Simulation summary

RPBE//rev-vdW-DF2 gives the reaction of Ti(N(CH3)2)2Cl2* with AlI3* to form Ti(N(CH3)2)2Cl* and AlClI3* on Al-terminated Al3Ti(110) (remark: the program warned about an electronic state; only an estimate, as no saddle converged; further bonds break past the saddle) an activation barrier from the separately adsorbed reactants of 1.53 eV. ωB97M-V/SMD//B3LYP-D4 predicts that rupture of the silicon–carbon bond of the low-k organosilicate model compound Si(OH)3-CH3 by HF in an aqueous medium (3 additional explicit water molecules, 1 M etchant, associative mechanism) (remark: this method missed its lab check) has a Gibbs energy barrier at 25 °C (largest rise from the reactants or any minimum reached first) of 161.0 kJ/mol, a log10 of the Eyring rate per bond in s⁻¹ (25 °C, 1 mol/L of etchant) of -15.4 and a log10 of the second-order Eyring rate constant per bond in L mol⁻¹ s⁻¹ (25 °C, dilute limit) of -15.4. harmonic transition-state theory on r²SCAN+rVV10//rev-vdW-DF2 predicts that the reaction HN(CH3)2* → N(CH3)2* + H* on Si-terminated HfSi(210) (axes b < c < a) (remark: the same calculation in rev-vdW-DF2 missed its lab check on barriers) has a log10 of the forward rate constant in s⁻¹ (200 °C) of 3.0, a log10 of the forward rate constant in s⁻¹ (300 °C) of 4.8, a log10 of the forward rate constant in s⁻¹ (400 °C) of 6.2, a log10 of the backward rate constant in s⁻¹ (300 °C, per site at unit coverages) of 7.1 and a log10 of the reaction probability per collision from the gas (300 °C) of 0.0. r²SCAN on r²SCAN+rVV10 geometries predicts that a free-standing (100) film of 6 cation layers cut from θ (C2/m) Al2O3 (indexed on a 11.8 × 2.9 × 5.6 Å cell, in-plane lattice relaxed, with areas as cut, bare) (remark: not checked against measurements) has a surface energy (mean of both faces) of 0.78 J/m², an energy relative to the bulk α (corundum, R-3c) phase of 185.9 meV per cation, an energy of the crystal that it was cut from relative to the bulk α (corundum, R-3c) phase of 54.6 meV per cation and a magnitude of the difference between its faces' vacuum levels of 0.00 eV. RPBE gives interstitial F in W (Im-3m) (in the lowest form on its migration path) (remark: the same calculation in PBEsol missed its lab check) a lowest principal value of the elastic dipole (positive if it expands the crystal) of 21.2 eV, a middle principal value of the elastic dipole (positive if it expands the crystal) of 21.2 eV and a highest principal value of the elastic dipole (positive if it expands the crystal) of 22.9 eV. PBEsol (partly with r²SCAN force constants) + T-matrix and Boltzmann transport predicts that an As_Al center in zinc-blende aluminum monophosphide (q = +2, defect density 1×10²⁰ cm⁻³, without phonon-carrier scattering) (remark: the same calculation in r2SCAN missed its lab check on dopants that give free carriers; the defect's scattering is probably a little low) has a mean phonon-defect scattering rate from the force-constant change alone (1 THz) of 0.028 ns⁻¹, a mean phonon-defect scattering rate from the force-constant change alone (1.5 THz) of 0.20 ns⁻¹, a mean phonon-defect scattering rate from the force-constant change alone (2 THz) of 0.76 ns⁻¹, a mean phonon-defect scattering rate from the force-constant change alone (3 THz) of 17 ns⁻¹, a mean phonon-defect scattering rate from the force-constant change alone (4 THz) of 56 ns⁻¹ and a mean phonon-defect scattering rate from the force-constant change alone (6 THz) of 42 ns⁻¹. HSE06 predicts that near-interfacial V_O defect containing 2 added H atoms, a-Al2O3 on a-SiO2 (1.2 Å into the a-Al2O3 from interface 1) (remark: one site in one model; the defect moves or rebonds away from this site) has a net spin moment (charge state +1) of 1 μB and a largest Hirshfeld spin of one atom, on H (charge state +1) of 0.27 μB. r²SCAN+rVV10 gives the reaction Si-O + H2O → Si-OH + H-O of one molecule with one Si-O bond in a-Zn2SiO4 (local environment of one typical 1.65 Å bond: 4 O around the attacked Si, 1 Si and 2 Zn around the leaving O, whose remaining bonds make 117° and 134° with that bond) (remark: barely checked against measurements; a learned potential made the glass; other bonds change too; probably about 0.2 eV too low, to judge by coupled cluster on molecules; the search is unsure in glasses with a metal; the highest of 2 saddles; includes the molecule's move from another atom, where it may react more easily) an activation barrier (from the molecule's lowest state beside the bond) of 2.16 eV. r2SCAN gives an In atom (bonded to 5 O; 3.42 Å from the defect) at an O vacancy holding one H (charge +1; as H on metal; the missing O was bonded to 1 In and 2 Ga; nearest metals Ga at 1.7 Å, Ga at 1.9 Å, In at 2.2 Å, Ga at 3.4 Å and In at 3.4 Å) in amorphous In-Ga-Zn oxide (In:Ga:Zn = 1:4:1) (remark: not checked against measurements; a learned potential made the glass; without the cell's charged background, about 0.2 eV higher per unit of positive charge; with the core hole its sign may differ) an initial-state In 1s binding-energy shift (relative to its element's mean in the defect-free film) of 0.66 eV and an initial-state In 1s binding-energy shift (relative to the same atom without the defect) of 0.30 eV. LAK on r²SCAN geometries predicts that a Zn atom (bonded to 4 O at 1.90 to 2.13 Å) in amorphous indium gallium zinc oxide with an atomic ratio of In:Ga:Zn = 2:2:1 (quenched sample no. 5, free of defects) (remark: such values missed their lab check; a learned potential made the glass) has a quadrupole coupling C_Q of ⁶⁷Zn of -34.2 MHz. r²SCAN+rVV10 gives SiMe2Cl2 adsorbed on bare NiSi(010), in the setting Pnma, whose b is the shortest axis (not dissociated, surface concentration 0.89E14 cm-2) (remark: the thin slab distorts; the surface is metastable, as it has a lower form; at best metastable, as a reacted form is lower in r2SCAN+rVV10) a shortest bond from adsorbate Cl to surface Ni of 2.48 Å and a largest change in Si-Cl bond length on adsorption of 0.036 Å. r²SCAN-D4//ωB97X-D3(BJ) gives the gas-phase dissociative ionization e⁻ + RhMe(CO)3 → Rh(CO)3⁺ + CH3 + 2 e⁻ (remark: not checked against measurements) a thermochemical threshold energy at 0 K of 9.93 eV. PBEsol gives interstitial N at the Σ5 (310)[001] symmetric tilt grain boundary in θ-CuAl2 (area per solute atom of 0.91 nm²) (remark: not checked against measurements) a Rice-Wang change in the work of separation per solute atom (negative if embrittling) (solute at its most stable site on either fracture surface) of -0.34 eV. HISS predicts that interstitial H near the interface of Si3N4 on Si(001) (0.5 Å into the Si from interface 1, bonded to 1 N at charge +1, bonded to 2 Si at charge -1) (remark: one site in one model; one charge is only metastable; the H stays a proton, with its electrons on the stack's own atoms; the same calculation in HSE06 missed its lab check) has a transition level above valence band of Si (+1/0) of 1.82 eV. r²SCAN+rVV10 gives Hf_Mo + H adatom pair in a suspended 2H-MoS2 monolayer a most stable charge with Fermi level in mid gap of -1 e. r2SCAN gives oxygen vacancy (V_O) close to the interface between amorphous Al2O3 and amorphous InGa3Zn2O8 (0.4 Å into the a-Al2O3 from interface 2) (remark: one site in one model; one charge is only metastable; includes a wider rearrangement of the stack; a lower structure may be missing; the same calculation in HSE06 missed its lab check) a transition level above valence band of amorphous InGa3Zn2O8 (+2/+1) of 3.32 eV. ωB97M-V//r²SCAN+rVV10 gives bis(hexafluoroacetylacetonato)palladium adsorbed on α-cristobalite SiO2(101) with 4.9 single silanols per nm² (coverage 0.61 per nm², intact) (remark: the same calculation in r2SCAN+rVV10 missed its lab check) an adsorption energy (negative if bound) of -1.27 eV. r²SCAN+rVV10 predicts that the reaction O-H* + Hf(NMe2)4 → O-Hf(NMe2)3* + HNMe2 (Hf(NMe2)4 = tetrakis(dimethylamido)hafnium) at a full inhibitor layer of acetylacetone (enol) (bound by Hacac + OH* → C5H7O2* + H2O; 2.8 per nm²) on wurtzite CoO(0001) with 5.7 bridging OH per nm² (a model of cobalt's native oxide) (1.40 nm² cell) (remark: not checked against measurements; from a constrained structure, not a true saddle; the true top may be higher) has a transition-state energy (relative to the separated reactants) of 0.80 eV and an activation barrier (from the adsorbed state) of 1.56 eV. r²SCAN+rVV10 gives the reaction Sn* + 4 F* + 2 HNMe2(g) → Sn vacancy + SnF2(NMe2)2(g) + 2 HF(g) at a top Sn atom (originally bonded to 6 F) on SnF4(001) surface (periodic surface cell, 1.65 nm² in area) (remark: this method missed its lab check on which materials etch) an overall reaction energy per atom removed of 5.41 eV. r2SCAN predicts that a Zn atom (bonded to 4 O; 2.26 Å from the defect) at interstitial H (charge -1; as a hydroxyl; nearest metals Zn at 2.3 Å, Zn at 2.4 Å, In at 2.5 Å, Ga at 2.6 Å and Ga at 2.8 Å) in amorphous indium gallium zinc oxide with an atomic ratio of In:Ga:Zn = 1:1:2 (remark: not checked against measurements; a learned potential made the glass; it may ionize in a larger cell; metals trap two of the electrons, and in HSE06 such forms are almost never as stable as charge +1; without the cell's charged background, about 0.2 eV higher per unit of positive charge; with the core hole its sign may differ) has an initial-state Zn 1s binding-energy shift (relative to its element's mean in the defect-free film) of 0.11 eV and an initial-state Zn 1s binding-energy shift (relative to the same atom without the defect) of -0.10 eV. transition-state theory on rev-vdW-DF2//r²SCAN+rVV10 gives the reaction RuCp2 → C10H9Ru* + H* (by C-H scission; RuCp2 = bis(cyclopentadienyl)ruthenium) at a full inhibitor layer of butanal (bound by butanal → C4H7O* + ½ H2; 3.8 per nm²) on clean ruthenium (0001) surface (supercell area 1.57 nm², p_gas = 10 Pa) (remark: not checked against measurements; assumes that the H is carried off; the inhibitors move aside, over an unknown barrier; with estimated vibrations) a log10 of the net rate per site in s⁻¹, ignoring competing reactions (150 °C) of -14.2, a log10 of the net rate per site in s⁻¹, ignoring competing reactions (250 °C) of -11.5 and a log10 of the net rate per site in s⁻¹, ignoring competing reactions (350 °C) of -9.7. transition-state theory on optB88-vdW//r²SCAN+rVV10 predicts that SnCl4 adsorbed on amorphous Si3N4 film surface with NH2 and NH site densities of 4.3 and 4.3 nm⁻², respectively (1.16 nm² of surface per supercell) (remark: not checked against measurements; one patch of a glass that a learned potential made; the slab has a lower form) has a Arrhenius activation energy of molecular desorption (250 °C) of 1.46 eV, a log10 of the rate constant of molecular desorption in s⁻¹ (150 °C) of 0.4, a log10 of the rate constant of molecular desorption in s⁻¹ (250 °C) of 3.8, a log10 of the rate constant of molecular desorption in s⁻¹ (350 °C) of 6.0 and a log10 of the rate constant of molecular desorption in s⁻¹ (450 °C) of 7.6. PBE0-D3(BJ)/SMD//B3LYP-D4 predicts that the aqueous cleavage of the Sn-O bond of Sn(CH3)(OH)2-OSn(OH)2CH3 (a cluster model of a tin-oxo resist) by oxalic acid (3 extra explicit H2O, [etchant] = 1 M, incoming ligand coordinates to the metal first) (remark: this method missed its lab check; includes the metal's uptake of water; the metal may hold too few waters; forms with a further bridge, which can be much lower, were left out) has a Gibbs energy of the fourth transition state relative to the separated reactants (Sn-O breaks, 25 °C) of -30.0 kJ/mol and a Gibbs energy of the product complex relative to the separated reactants (25 °C) of -48.7 kJ/mol. r²SCAN on r²SCAN+rVV10 geometries predicts that an O atom (in ClMoO2; bonded to Mo) of reacted MoO2Cl2 (split into ClMoO2 (on Ga and O) and Cl (on Zn)) on bare, unpassivated amorphous InGaZnO4 (coverage 0.86 × 10¹⁴ cm⁻²) (remark: one small patch, and a learned potential made the glass; other products may be lower; less sure, as electrons probably drifted into a level that the hole pulls down) has a Bader charge of O (with the core hole, counting its charge) of -0.46 e and an adsorbate's gain of Bader electrons with the core hole (which overstates the charge transfer) of 0.40. r2SCAN gives oxygen interstitial close to the amorphous HfO2/amorphous In3GaZn2O8 interface (2.8 Å into the amorphous HfO2 from interface 1, bonded to 3 Hf + 1 O at charge +2, bonded to 3 Hf at charge -2, Fermi level at the VBM of amorphous In3GaZn2O8, against O2 molecules) (remark: one site in one model; includes a wider rearrangement of the stack; the defect moves or rebonds away from this site; not checked against measurements) a formation energy (charge -2) of 1.04 eV. B2GP-PLYP-D3(BJ)//ωB97X-D3(BJ) predicts that the gas-phase dissociative electron attachment e⁻ + Ti(OEt)3 → Ti(OEt)2 + OEt⁻ (remark: not checked against measurements) has a thermochemical threshold energy at 0 K of 3.04 eV. PBE0-D3(BJ)//ωB97X-D3(BJ) gives the gas-phase ion-pair formation e⁻ + GeMe3(Me-amd) → GeMe3⁺ + Me-amd⁻ + e⁻ (Me-amd: N,N'-dimethylacetamidinato) (remark: not checked against measurements) a thermochemical threshold energy at 0 K of 7.93 eV. ωB97M-V//ωB97X-D3(BJ) gives the gas-phase electron-impact dissociative ionization e + SiCl2I → SiCl2⁺ + I + 2e (remark: not checked against measurements) a thermochemical threshold energy at 0 K of 10.80 eV. transition-state theory on optB88-vdW//r²SCAN+rVV10 gives the reaction Mo(PhEt)2 → C16H19Mo* + H* (by C-H scission; Mo(PhEt)2 = bis(ethylbenzene)molybdenum) at a full inhibitor layer of pyridine (bound by pyridine → C5H4N* + ½ H2; 4.6 per nm²), less one molecule per cell, on bare Mo(110) (1.54 nm² cell, gas at 10 Pa) (remark: not checked against measurements; a spectator ligand has slipped on or left its metal; a structure isn't fully relaxed; with estimated vibrations) a log10 of the reaction probability per collision (250 °C) of -13.1. transition-state theory on rev-vdW-DF2//r²SCAN+rVV10 gives SiH2I2 adsorbed on a full inhibitor layer of butanethiol (bound by BuSH → C4H9S* + ½ H2; 6.1 per nm²), less one molecule per cell, on clean copper (111) surface (1.48 nm² of surface per supercell) (remark: not checked against measurements; with estimated vibrations) a Arrhenius activation energy of molecular desorption (400 °C) of 0.53 eV, a log10 of the rate constant of molecular desorption in s⁻¹ (250 °C) of 11.8 and a log10 of the rate constant of molecular desorption in s⁻¹ (400 °C) of 12.9. B3LYP-D4/C-PCM gives intermediate IM2 in the Al-O bond-breaking reaction of HF2⁻(aq) with the Al2O3 model cluster AlF2(H2O)-OAl(OH)2(H2O) (3 further explicit waters, etchant at 1 mol/L, a path on which the metal first binds the new group; at this point: with the bond whole and a new group other than water on the metal) a Al-O distance (bond to the leaving group) of 1.983 Å. LC-ωPBE-D3(BJ)/SMD//B3LYP-D4 predicts that H3O⁺-promoted acid hydrolysis of the Si–N bond at the Si(NH2)2-NH unit of the silicon nitride model ring Si(NH2)2NH(SiH2NH)2 in water (3 additional explicit water molecules, 1 M etchant, associative mechanism) (remark: this method missed its lab check) has a Gibbs energy of the third intermediate relative to the separated reactants (adduct, 25 °C) of -61.4 kJ/mol, a Gibbs energy of the fourth intermediate relative to the separated reactants (adduct, 25 °C) of 3.1 kJ/mol, a Gibbs energy of the fifth intermediate relative to the separated reactants (adduct, 25 °C) of -18.8 kJ/mol, a Gibbs energy of the sixth transition state relative to the separated reactants (Si-N breaks, 25 °C) of -8.8 kJ/mol and a Gibbs energy of the product complex relative to the separated reactants (25 °C) of -111.1 kJ/mol.